Calculated properties

## La2Mn3AuSi4 (P-4m2), +0.5% biaxial strain in the (001) plane
DFT-LDA results
remark: doubtful
magnetic moment per atom: 0.54 μB/atom

## Cr2AlGaO6 (R3)
DFT (r2SCAN) results
remark: not the ground state
magnetic moment per atom: 0.60 μB/atom

## Fe8Co7Pt (P4/mmm)
DFT (PBE) results
magnetic moment per atom: 2.17 μB/atom

## MoVS4 (P-6m2)
HSEsol results
magnetic moment per atom: 0.17 μB/atom

## MnCoGe (P6_3/mmc)
optB86b-vdW results
magnetic moment per atom: 0.95 μB/atom
experimental value: saturation moment per atom 0.92 μB (Ni2In type, approximate)

## ScZrVMn (Pmmm)
DFT (PBE) results
remark: not the ground state
magnetic moment per atom: 1.22 μB/atom

## MnP-type FeAs, -0.8% (001) biaxial strain
DFT (PBEsol) results
magnetic moment per atom: 0.00 μB/atom

## Sr2WMoO6 (Fm-3m)
LDA+U results
magnetic moment per atom: 0.20 μB/atom

## SrMn4O8 (R-3m)
WC results
magnetic moment per atom: 0.77 μB/atom

## VTa2NbS8 (Pmmm), -3% biaxial strain in the (001) plane
RPBE results
magnetic moment per atom: 0.08 μB/atom

## CoRu (Cmme)
LAK results
magnetic moment per atom: 1.65 μB/atom

## MgVOF3 (C222_1)
DFT (r2SCAN) results
magnetic moment per atom: 0.33 μB/atom